When N on C's site next to a vacancy of C in 3C-SiC (F-43m) (in the lowest form on its migration path) is calculated with r2SCAN (remark: a rival form or path lies close; the pair may not be bound; not checked against measurements), the lowest principal value of the elastic dipole (positive if it expands the crystal) (charge +2, Fermi level at the valence band top) is -8.5 eV, the middle principal value of the elastic dipole (positive if it expands the crystal) (charge +2, Fermi level at the valence band top) is -8.4 eV and the highest principal value of the elastic dipole (positive if it expands the crystal) (charge +2, Fermi level at the valence band top) is 1.9 eV.
When the homogeneous gas-phase addition reaction Ir(acac)(1,5-COD) + Si2H6 → Ir(SiH3)2(acac)(1,5-COD) (acac: acetylacetonate, cod: 1,5-cyclooctadiene) is calculated with transition-state theory with Eckart tunneling on r2SCAN-D4//ωB97X-D3(BJ) (remark: the same calculation in ωB97M-V missed its lab check on rates; may be far slower at low pressure), the log10 of the rate constant in cm³ molecule⁻¹ s⁻¹ (100 °C, high-pressure limit) is -21.3, the log10 of the rate constant in cm³ molecule⁻¹ s⁻¹ (200 °C, high-pressure limit) is -20.0, the log10 of the rate constant in cm³ molecule⁻¹ s⁻¹ (300 °C, high-pressure limit) is -19.2 and the log10 of the rate constant in cm³ molecule⁻¹ s⁻¹ (400 °C, high-pressure limit) is -18.6.
When a (102) slab of rhodium silicide (Rh2Si) (Pnma) (outer planes as cut: Si/Si/Si/Rh at depths of 0.0/0.1/0.2/0.4 Å, axes: 5.5 × 3.9 × 7.4 Å) is calculated with rev-vdW-DF2 (remark: not checked against measurements), the surface energy (at mid-range chemical potentials) is 2.34 J/m², the surface energy (Si-poor limit) is 2.48 J/m² and the surface energy (Si-rich limit) is 2.19 J/m².
When the 13 O atoms (those within 4 Å of the defect) at an O vacancy (charge +2; the missing O was bonded to 3 Ga; nearest metals Ga at 1.7 Å, Ga at 2.1 Å, Ga at 2.7 Å, Ga at 2.7 Å and In at 3.3 Å) in amorphous InGaZnO4 (cooled at 3 K/ps) is calculated with r2SCAN (remark: not checked against measurements; a learned potential made the glass; includes a lasting rearrangement of the glass; without the cell's charged background, about 0.2 eV higher per unit of positive charge), the mean initial-state O 1s binding-energy shift (relative to the same atoms without the defect) is 0.01 eV.